Q: What does optB88-vdW//rev-vdW-DF2 give for the reaction of adsorbed Mo(NH2)F5 to form adsorbed Mo(HF)(NH)F4 at the molybdenum/nitrogen-terminated (001) face of beta-phase Mo2N (remark: this method puts whole depositions too far uphill; a bond is so stretched that an adsorbate may be little more than its pieces)?
A: The reaction energy relative to isolated adsorbed species, without coadsorbate interactions is 1.20 eV.

Q: What does RPBE//rev-vdW-DF2 give for the reaction iPr-dad* → CH3CH(CH3)NCHCNCH(CH3)CH3* + H* on Si-terminated NiSi2(111) (iPr-dad: 1,4-diisopropyl-1,4-diazabutadiene) (remark: not checked against measurements)?
A: The reaction energy relative to isolated adsorbed species, without coadsorbate interactions is 0.62 eV.

Q: What does optB88-vdW//rev-vdW-DF2 give for the elementary step AlClF* → AlF* + Cl* on the Al-terminated (110) surface of γ-TiAl (remark: this method puts whole depositions too far uphill)?
A: The reaction energy relative to isolated adsorbed species, without coadsorbate interactions is 0.41 eV.

Q: What does rev-vdW-DF2 on r2SCAN+rVV10 geometries give for the reaction Al-N + H2O → Al-OH + H-N of one molecule with one Al-N bond in amorphous AlN (mean over 2 typical bonds) (remark: the same calculation in r2SCAN+rVV10 missed its lab check on reaction energies; a learned potential made the glass; the search is unsure in glasses with a metal; many such bonds gave no path; at some sites the attacked bond doesn't fully break)?
A: The reaction energy relative to the gas-phase molecule and the pristine glass (negative = exothermic) is 1.15 eV.

Task: estimate the optB88-vdW//r2SCAN+rVV10 result for the reaction O-H* + Ru(dmpd)2 → O-Ru(dmpd)* + Hdmpd (Ru(dmpd)2 = bis(2,4-dimethylpentadienyl)ruthenium) on Cu2O(100) model of the Cu native oxide, with 5.6 bridging OH sites per nm² (slab cell with a surface area of 1.43 nm²) (remark: not checked against measurements).
Answer: reaction energy to the adsorbed products, relative to the separated reactants -0.52 eV, overall energy change of reaction from isolated reactants to isolated products 0.52 eV and energy of desorption of the volatile product 1.04 eV

Q: What does rev-vdW-DF2//r2SCAN+rVV10 give for the etch step (*Si)SiF3 → *SiF + SiF2(g) (SiF2 leaving; once the site has reacted with 2 F2) on Si(111), with one F on each top Si atom (1.15 nm² cell) (remark: not checked against measurements; an adsorbed atom starts beneath the surface)?
A: The ΔE to the adsorbed final state, prior to desorption is 1.19 eV.

Task: estimate the RPBE//rev-vdW-DF2 result for the decomposition of adsorbed Ta(NH2)F2 to adsorbed Ta(NH2)F and adsorbed F on the nitrogen-terminated (10-11) face of ε-TaN (remark: this method puts whole depositions too far uphill).
Answer: reaction energy relative to isolated adsorbed species, without coadsorbate interactions -0.47 eV

Task: estimate the RPBE//r2SCAN+rVV10 result for the reaction Hf(NEtMe)4 → Hf(NEtMe)3* + NEtMe* (dissociative adsorption) on bare α-quartz SiO2(0001), closed by siloxane bridges (lateral cell area of 1.44 nm²) (remark: not checked against measurements; may be largely strain).
Answer: reaction energy ΔE, separated reactants → product 4.54 eV

Task: estimate the r2SCAN+rVV10 result for the ligand transfer F* + Si(CH3)4 → CH3* + SiF(CH3)3, which hands CH3 to a top Al atom (originally bonded to 4 F and 2 O) on AlOF in the amorphous phase (A = 1.39 nm² per surface cell) (remark: not checked against measurements; one site of one small amorphous model; the ligand ends on another atom; the starting site has a lower form).
Answer: ΔE_r from isolated reactants to desorbed products 0.63 eV and E_des(product) 0.22 eV

Q: What does r2SCAN+rVV10//rev-vdW-DF2 give for the reaction Ru(Me-amd)(CO)* → Ru(Me-amd)* + CO* on Al-terminated RuAl(100) (Me-amd: N,N'-dimethylacetamidinate) (remark: this method puts whole depositions too far uphill)?
A: The reaction energy relative to isolated adsorbed species, without coadsorbate interactions is 2.41 eV.

Q: What does rev-vdW-DF2 give for the reaction Ir(Me-amd)(CO)2* + H* → Ir(CO)2* + HMe-amd* on Si-terminated IrSi(011) (axes b < a < c) (HMe-amd: N,N'-dimethylacetamidine, Me-amd: N,N'-dimethylacetamidinate) (remark: this method puts whole depositions too far uphill)?
A: The reaction energy relative to isolated adsorbed species, without coadsorbate interactions is -0.64 eV.

Task: estimate the RPBE//rev-vdW-DF2 result for ring-opening reaction of cyclo[CCHCH(O)CHCHCH]* to adsorbed CHCHCHCCHCHO over Ir(111) (remark: not checked against measurements).
Answer: reaction energy relative to isolated adsorbed species, without coadsorbate interactions -0.56 eV

Q: What does r2SCAN+rVV10//rev-vdW-DF2 give for the reaction Ta((CH3)3CN)(N(CH3)2)3* → Ta((CH3)3CN)(CH3NCH2)(N(CH3)2)2* + H* on Al-terminated Al3Ta(110) (remark: this method puts whole depositions too far uphill)?
A: The reaction energy relative to isolated adsorbed species, without coadsorbate interactions is 0.10 eV.

Task: estimate the optB88-vdW//rev-vdW-DF2 result for CH2CHCH2* + O* -> CH2CHCH* + OH* on Ru (0001) (remark: not checked against measurements).
Answer: reaction energy relative to isolated adsorbed species, without coadsorbate interactions 0.45 eV

Task: estimate the rev-vdW-DF2 result for the dissociation of adsorbed Al(CH3)3I into adsorbed Al(CH3)3 and I on the Al/Sc-terminated Al3Sc(111) surface (remark: this method puts whole depositions too far uphill; an adsorbate has partly split).
Answer: reaction energy relative to isolated adsorbed species, without coadsorbate interactions -0.38 eV

Task: estimate the rev-vdW-DF2 result for the elementary step SiF3CH3* + * → SiF2CH3* + F* on W(110) (remark: not checked against measurements).
Answer: reaction energy relative to isolated adsorbed species, without coadsorbate interactions -0.63 eV

Q: What does optB88-vdW//rev-vdW-DF2 give for the reaction Mo(OH)* + H* → Mo* + H2O* on Si-terminated hexagonal MoSi2(10-11) (remark: this method puts whole depositions too far uphill)?
A: The reaction energy relative to isolated adsorbed species, without coadsorbate interactions is 1.55 eV.

Task: estimate the RPBE//r2SCAN+rVV10 result for the reaction Hf(MeCp)2Me2 → C14H19Hf* + H* (by C-H scission; Hf(MeCp)2Me2 = dimethylbis(methylcyclopentadienyl)hafnium) on bare Pt(111) (1.07 nm² cell) (remark: not checked against measurements; its electronic state is in doubt).
Answer: reaction energy to the adsorbed products, relative to the separated reactants 0.91 eV

Q: What does rev-vdW-DF2 give for the reaction Ti(CH3CH(CH3)O)2(NH2)* → Ti(CH3CH(CH3)O)2* + NH2* on N/Ti-terminated TiN(100) (remark: this method puts whole depositions too far uphill)?
A: The reaction energy relative to isolated adsorbed species, without coadsorbate interactions is 1.08 eV.

Task: estimate the r2SCAN+rVV10 result for the reaction C4H4N* + H2O → pyrrole + OH* at a full inhibitor layer of pyrrole (bound by pyrrole + OH* → C4H4N* + H2O; 3.3 per nm²) on a-HfO2 (6.7 OH/nm²) (slab cell with a surface area of 1.19 nm²) (remark: this method missed its lab check on layers' densities and losses; one patch of a glass that a learned potential made).
Answer: reaction energy to the adsorbed products, relative to the separated reactants -1.23 eV, overall energy change of reaction from isolated reactants to isolated products -0.30 eV and energy of desorption of the volatile product 0.93 eV

Q: What does HSE06-D3(BJ)//r2SCAN+rVV10 give for the etch step (*N)2(*NH)Si(NH2) + HCl(g) → (*N)(*NH)SiCl(NH2) + *NH (HCl breaking the Si-N back bond (to *N)) on β-Si3N4(0001) terminated with 6.0 NH2/nm² and 6.0 NH/nm² (A = 1.50 nm² per surface cell) (remark: not checked against measurements)?
A: The ΔE_rxn (separated reactants → product) is 0.58 eV.

Q: What does rev-vdW-DF2 give for the surface reaction Si3H8(a) → SiH3SiH2SiH2(a) + H(a) on the Si termination of TiSi(210) (unit cell axes b < c < a) (remark: not checked against measurements; an adsorbate has partly split)?
A: The reaction energy relative to isolated adsorbed species, without coadsorbate interactions is -0.33 eV.

Task: estimate the RPBE//rev-vdW-DF2 result for the elementary step MoI3* + * → MoI2* + I* on Mo(110) (remark: this method puts whole depositions too far uphill; a bond is so stretched that an adsorbate may be little more than its pieces).
Answer: reaction energy relative to isolated adsorbed species, without coadsorbate interactions -0.42 eV

Task: estimate the HSE06-D3(BJ)//r2SCAN+rVV10 with a ωB97M-V cluster correction result for the reaction Ge (second layer) + Si (top layer) → Ge (top layer) + Si (second layer) (direct exchange between the top two layers; the two bonded atoms swap places directly, with no adatom or vacancy to help) on Si(001)-(2×1)-H surface with the in-plane lattice strained −3.0% from its unstrained value (lateral cell area of 2.22 nm²) (remark: not checked against measurements).
Answer: E_rxn 0.12 eV